Simulation summary

Compound & Symmetry & System & Method & Result \\
\hline
Ag$_2$AlBO$_4$ & I$\bar{4}$, No. 82 & - & HSE06+BSE & lowest direct exciton binding energy 0.425 eV \\
Mo$_2$Rh$_3$Ag$_3$ & Amm2, No. 38 & - & r²SCAN+SOC & formation enthalpy 0.3 eV/atom \\
MnSiAl & P4$_2$/mmc, No. 131 & - & DFT (r2SCAN) & magnetic moment per atom 0.6 μB per atom \\
Nb$_2$W$_5$ & R$\bar{3}$m, No. 166 & (0001) biaxial strain, ε = -0.5% & PET-MAD-S 1.6 (machine-learned potential) & lowest zone-center optical phonon frequency (negative if imaginary) 117.5 1/cm \\